LDA run on Pb2ZnO2Cl2 [C2/m] (remark: doubtful: it includes the strain energy of another functional's geometry) finished: formation energy = -1.4 eV/atom
PBEsol run on Cr3W6Re2 [C2/m] finished: formation energy = 0.1 eV/atom
PET-OMat-S (machine-learned potential) run on TiTa4Co5 [P4/mmm] finished: formation energy = -0.2 eV/atom
PBEsol run on Cu2PbAs2 [I-42d] finished: formation energy = 0.3 eV/atom
PET-OMat-S (machine-learned potential) run on Sc2Ti2CrAl3 [I-4m2] finished: formation energy = -0.3 eV/atom
PBEsol run on Rb2SCl4Br2 [I4/mmm] finished: formation energy = -1.1 eV/atom
PBEsol run on VBPO [P4/nmm] finished: formation energy = -0.5 eV/atom
r2SCAN run on ZrBi [P2_13] finished: formation energy = -0.5 eV/atom
optB88-vdW run on SrAg3 [P6_3/mmc] (remark: doubtful: it includes the strain energy of another functional's geometry) finished: formation energy = -0.3 eV/atom
PBE run on LiTb2Co5B2 [P4/mbm] finished: formation energy = -0.2 eV/atom
MACE-MPA-0 (machine-learned potential) run on Ir4Ni2Pd3 [Immm] finished: formation energy = 0.1 eV/atom
PBE run on Ca3Sc2Ni13 [R-3m] finished: formation energy = -0.3 eV/atom
HSE06 run on UCoSn5 [P4/mmm] (remark: doubtful: it includes the strain energy of another functional's geometry) finished: formation energy = -0.1 eV/atom
r2SCAN run on GeC [R3m] finished: formation energy = 0.3 eV/atom
PBEsol run on GaAlNSb [P3m1] finished: formation energy = 0.0 eV/atom
WC run on bismuth indate [Pnma] (remark: doubtful: it includes the strain energy of another functional's geometry) finished: formation energy = -1.4 eV/atom
r2SCAN run on FrLiHgTe2 [I-4m2] finished: formation energy = -0.9 eV/atom
r2SCAN run on PbTeWO6 [P3] finished: formation energy = -1.7 eV/atom
HSE06 run on Al3PAs2 [P-3m1] finished: formation energy = -0.3 eV/atom
SOGGA run on TiTaW4 [F-43m] finished: formation energy = 0.1 eV/atom
PBEsol run on Ti2Fe2Rh2GaAl [P-4m2] finished: formation energy = -0.7 eV/atom
PBEsol run on Ba4Co [Fdd2] finished: formation energy = 0.2 eV/atom
PBEsol run on BaAl2SnO6 [P4/mmm] finished: formation energy = -2.4 eV/atom
optB86b-vdW run on CuIn2S4 [I-4] (remark: doubtful: it includes the strain energy of another functional's geometry) finished: formation energy = -0.5 eV/atom
PBEsol run on MgTiGa2 [P4/mmm] finished: formation energy = -0.4 eV/atom
HSE06+D3(BJ) run on AuGaSTe [P3m1] (remark: doubtful: it includes the strain energy of another functional's geometry) finished: formation energy = 0.0 eV/atom
optB88-vdW run on Hg2Be5S7 [I-4m2] (remark: doubtful: it includes the strain energy of another functional's geometry) finished: formation energy = -0.9 eV/atom
HSE06 run on YZnAl4 [F-43m] (remark: doubtful: it includes the strain energy of another functional's geometry) finished: formation energy = -0.2 eV/atom
HSE06 run on GdCu2O4 [I41/a] finished: formation energy = -1.6 eV/atom
optB88-vdW run on BAl3P2As2 [Cmm2] (remark: doubtful: it includes the strain energy of another functional's geometry) finished: formation energy = -0.4 eV/atom
r2SCAN run on Sn2Cd3Te5 [R-3m] finished: formation energy = -0.4 eV/atom
SevenNet-l3i5 (machine-learned potential) run on RbSeO4F [P-1] finished: formation energy = -0.9 eV/atom